Relaxed structures from a DFT study of B on Ge's site next to Si on Ge's site in Ge (Fd-3m); at the measured lattice

They can include metastable forms, forms that only their symmetry keeps from distorting, and reference structures, such as a clean host or a free molecule. Many lattices were held, and may come from another functional. Learned potentials proposed many of the starting structures, and made any amorphous part.

A supercell with the defect (1 B, 62 Ge and 1 Si atoms, charge -1), relaxed in r2SCAN:
64
Lattice="-11.3141 0.0001 0 -0.0001 11.3155 0 0 0 -11.3156" pbc="T T T"
Ge -10.643 0.697 -10.641
Ge -4.948 0.709 -10.623
Ge -7.781 3.537 -10.614
Ge -2.132 3.5 -10.641
Ge -10.607 6.363 -10.614
Ge -4.937 6.39 -10.636
Ge -7.754 9.207 -10.636
Ge -2.12 9.196 -10.623
Ge -6.364 2.118 -9.197
Ge -0.72 2.109 -9.196
Ge -9.196 4.948 -9.193
Ge -3.538 4.945 -9.199
Ge -6.359 7.785 -9.201
Ge -0.711 7.78 -9.197
Ge -9.198 10.606 -9.199
Ge -3.536 10.608 -9.196
Ge -7.759 0.699 -7.754
Ge -2.129 0.7 -7.76
Ge -10.615 3.528 -7.78
Ge -4.951 3.513 -7.759
Ge -7.778 6.365 -7.783
Ge -2.13 6.384 -7.754
Ge -10.63 9.193 -7.759
Ge -4.952 9.192 -7.768
Ge -9.202 2.111 -6.355
Ge -0.718 4.942 -6.355
Ge -6.363 4.951 -6.362
Ge -9.193 7.78 -6.362
Ge -3.564 2.071 -6.314
Ge -3.521 7.84 -6.308
Ge -6.304 10.623 -6.308
Ge -0.759 10.58 -6.314
Ge -4.95 6.375 -4.953
Ge -7.768 9.194 -4.953
Ge -10.634 0.699 -4.94
Ge -7.76 3.51 -4.947
Ge -2.13 3.509 -4.94
Ge -10.633 6.384 -4.947
Ge -4.781 0.541 -4.769
Ge -2.288 9.363 -4.769
Ge -6.314 2.07 -3.551
Ge -0.759 7.83 -3.551
Ge -0.793 2.036 -3.489
Ge -9.198 4.945 -3.537
Ge -3.537 4.951 -3.537
Ge -6.299 7.845 -3.528
Ge -9.192 10.608 -3.537
B -3.484 10.66 -3.521
Si -2.299 0.529 -2.278
Ge -4.761 9.383 -2.301
Ge -7.771 0.707 -2.121
Ge -10.641 3.502 -2.129
Ge -4.948 3.518 -2.124
Ge -7.752 6.391 -2.138
Ge -2.121 6.373 -2.121
Ge -10.625 9.196 -2.124
Ge -3.507 2.044 -0.79
Ge -3.545 7.839 -0.766
Ge -6.305 10.599 -0.766
Ge -0.785 10.637 -0.789
Ge -9.199 2.117 -0.711
Ge -0.712 4.945 -0.711
Ge -6.356 4.953 -0.714
Ge -9.19 7.787 -0.714

A supercell with the defect (1 B, 62 Ge and 1 Si atoms, charge -1), relaxed in HSE06:
64
Lattice="-11.3141 0.0001 0 -0.0001 11.3155 0 0 0 -11.3156" pbc="T T T"
Ge -10.644 0.698 -10.641
Ge -4.949 0.708 -10.623
Ge -7.78 3.535 -10.611
Ge -2.131 3.499 -10.641
Ge -10.609 6.363 -10.612
Ge -4.939 6.389 -10.636
Ge -7.755 9.205 -10.636
Ge -2.121 9.195 -10.623
Ge -6.362 2.118 -9.196
Ge -0.716 2.113 -9.197
Ge -9.194 4.949 -9.195
Ge -3.536 4.947 -9.201
Ge -6.36 7.784 -9.2
Ge -0.711 7.782 -9.196
Ge -9.197 10.608 -9.201
Ge -3.536 10.608 -9.197
Ge -7.758 0.698 -7.754
Ge -2.127 0.702 -7.763
Ge -10.612 3.531 -7.78
Ge -4.948 3.513 -7.759
Ge -7.779 6.365 -7.781
Ge -2.131 6.386 -7.754
Ge -10.63 9.196 -7.759
Ge -4.952 9.192 -7.769
Ge -9.199 2.114 -6.357
Ge -6.363 4.949 -6.363
Ge -0.715 4.944 -6.357
Ge -9.194 7.781 -6.363
Ge -3.563 2.068 -6.313
Ge -3.522 7.841 -6.305
Ge -6.302 10.622 -6.306
Ge -0.761 10.581 -6.314
Ge -4.952 6.373 -4.952
Ge -7.771 9.192 -4.952
Ge -10.634 0.702 -4.942
Ge -7.76 3.509 -4.946
Ge -2.127 3.509 -4.942
Ge -10.634 6.384 -4.946
Ge -4.778 0.538 -4.766
Ge -2.291 9.366 -4.766
Ge -0.791 2.038 -3.488
Ge -6.311 2.068 -3.55
Ge -9.197 4.946 -3.537
Ge -3.536 4.949 -3.539
Ge -6.298 7.845 -3.527
Ge -0.761 7.832 -3.55
Ge -9.194 10.608 -3.539
B -3.486 10.658 -3.522
Si -2.301 0.528 -2.282
Ge -4.759 9.385 -2.304
Ge -7.773 0.706 -2.121
Ge -10.641 3.503 -2.128
Ge -4.948 3.518 -2.123
Ge -7.753 6.39 -2.136
Ge -2.123 6.371 -2.121
Ge -10.625 9.196 -2.123
Ge -3.506 2.042 -0.79
Ge -3.546 7.839 -0.769
Ge -6.305 10.598 -0.768
Ge -0.787 10.638 -0.791
Ge -9.197 2.117 -0.711
Ge -0.712 4.946 -0.711
Ge -6.358 4.952 -0.714
Ge -9.192 7.786 -0.714

A supercell with the defect (1 B, 62 Ge and 1 Si atoms, charge -1), relaxed in PBEsol:
64
Lattice="-11.3141 0.0001 0 -0.0001 11.3155 0 0 0 -11.3156" pbc="T T T"
Ge -10.645 0.698 -10.642
Ge -4.949 0.708 -10.622
Ge -7.78 3.536 -10.612
Ge -2.131 3.498 -10.642
Ge -10.608 6.364 -10.612
Ge -4.937 6.39 -10.638
Ge -7.753 9.207 -10.638
Ge -2.12 9.195 -10.622
Ge -6.363 2.118 -9.196
Ge -0.717 2.112 -9.195
Ge -9.194 4.95 -9.195
Ge -3.536 4.946 -9.201
Ge -6.36 7.784 -9.202
Ge -0.711 7.781 -9.196
Ge -9.197 10.608 -9.201
Ge -3.535 10.609 -9.197
Ge -7.758 0.698 -7.753
Ge -2.128 0.7 -7.761
Ge -10.612 3.531 -7.78
Ge -4.949 3.512 -7.759
Ge -7.779 6.365 -7.782
Ge -2.131 6.386 -7.753
Ge -10.631 9.195 -7.759
Ge -4.952 9.192 -7.77
Ge -9.2 2.112 -6.356
Ge -6.364 4.949 -6.363
Ge -0.717 4.943 -6.356
Ge -9.194 7.78 -6.363
Ge -3.567 2.066 -6.311
Ge -3.522 7.843 -6.304
Ge -6.3 10.622 -6.304
Ge -0.763 10.577 -6.311
Ge -4.951 6.373 -4.952
Ge -7.771 9.193 -4.952
Ge -10.637 0.701 -4.941
Ge -7.759 3.508 -4.946
Ge -2.128 3.506 -4.941
Ge -10.636 6.385 -4.946
Ge -4.776 0.532 -4.761
Ge -2.296 9.368 -4.761
Ge -6.309 2.066 -3.55
Ge -0.763 7.834 -3.55
Ge -0.794 2.035 -3.482
Ge -9.197 4.946 -3.538
Ge -3.535 4.949 -3.539
Ge -6.294 7.849 -3.528
Ge -9.195 10.609 -3.539
B -3.484 10.661 -3.527
Si -2.306 0.522 -2.283
Ge -4.752 9.392 -2.312
Ge -7.773 0.706 -2.121
Ge -10.641 3.503 -2.127
Ge -4.948 3.518 -2.123
Ge -7.751 6.392 -2.139
Ge -2.123 6.37 -2.121
Ge -10.625 9.196 -2.123
Ge -3.505 2.041 -0.792
Ge -3.545 7.843 -0.772
Ge -6.3 10.599 -0.772
Ge -0.788 10.639 -0.792
Ge -9.197 2.117 -0.71
Ge -0.712 4.946 -0.71
Ge -6.357 4.953 -0.714
Ge -9.191 7.786 -0.714

A supercell with the defect (1 B, 62 Ge and 1 Si atoms, charge -1), relaxed in RPBE:
64
Lattice="-11.3141 0.0001 0 -0.0001 11.3155 0 0 0 -11.3156" pbc="T T T"
Ge -10.647 0.697 -10.644
Ge -4.948 0.709 -10.623
Ge -7.78 3.536 -10.612
Ge -2.132 3.496 -10.644
Ge -10.607 6.364 -10.612
Ge -4.936 6.391 -10.638
Ge -7.752 9.208 -10.638
Ge -2.12 9.196 -10.623
Ge -6.363 2.118 -9.196
Ge -0.717 2.112 -9.195
Ge -9.194 4.949 -9.195
Ge -3.536 4.946 -9.202
Ge -6.36 7.784 -9.201
Ge -0.711 7.78 -9.196
Ge -9.198 10.608 -9.202
Ge -3.536 10.608 -9.197
Ge -7.758 0.697 -7.752
Ge -2.128 0.701 -7.761
Ge -10.612 3.531 -7.781
Ge -4.948 3.513 -7.759
Ge -7.778 6.365 -7.782
Ge -2.132 6.386 -7.752
Ge -10.63 9.196 -7.759
Ge -4.952 9.192 -7.769
Ge -9.201 2.112 -6.355
Ge -6.364 4.95 -6.363
Ge -0.717 4.942 -6.355
Ge -9.194 7.78 -6.363
Ge -3.569 2.065 -6.311
Ge -3.519 7.845 -6.302
Ge -6.299 10.625 -6.302
Ge -0.764 10.575 -6.311
Ge -4.951 6.374 -4.953
Ge -7.77 9.193 -4.953
Ge -10.638 0.702 -4.94
Ge -7.759 3.508 -4.945
Ge -2.127 3.505 -4.94
Ge -10.635 6.385 -4.946
Ge -4.773 0.532 -4.758
Ge -2.297 9.371 -4.758
Ge -6.309 2.066 -3.552
Ge -0.763 7.834 -3.552
Ge -0.799 2.029 -3.477
Ge -9.198 4.946 -3.537
Ge -3.535 4.949 -3.539
Ge -6.293 7.851 -3.526
Ge -9.195 10.609 -3.539
B -3.481 10.663 -3.522
Si -2.308 0.52 -2.285
Ge -4.749 9.395 -2.313
Ge -7.773 0.706 -2.121
Ge -10.643 3.501 -2.128
Ge -4.947 3.517 -2.123
Ge -7.751 6.393 -2.139
Ge -2.123 6.371 -2.121
Ge -10.626 9.197 -2.123
Ge -3.501 2.036 -0.796
Ge -3.548 7.844 -0.773
Ge -6.3 10.596 -0.773
Ge -0.793 10.643 -0.796
Ge -9.198 2.117 -0.71
Ge -0.712 4.946 -0.71
Ge -6.357 4.952 -0.714
Ge -9.191 7.786 -0.714
